DFT results

Calculations on the 237Np Mössbauer spectrum of YAgNpS4 (#74) with r²SCAN+rVV10 yield a neptunium isomer shift referenced to NpAl2 of -3 mm/s.